r2SCAN ΔSCF on r2SCAN+rVV10 geometries predicts that a surface Hf atom (bonded to 3 O and 3 F, and to O of the adsorbate; 2.7 Å below the adsorbate-free surface's top heavy atom) beside intact adsorbed MoO2Cl2 on a-HfO2 (6.7 F/nm²) (adsorbed at a surface density of 0.84 × 10¹⁴ per cm²) (remark: its lab check passed, but had no case like this; one small patch, and a learned potential made the glass; the surface is metastable, as it has a lower form; at best metastable, as a reacted form is lower; less sure for a transition metal in a compound) has a core-level Hf 4f7/2 binding-energy shift (relative to the substrate's own line) of 0.72 eV, an initial-state part of the Hf 4f7/2 shift (relative to the substrate's own line) of 0.56 eV and a final-state (screening) part of the Hf 4f7/2 shift (relative to the substrate's own line) of 0.16 eV.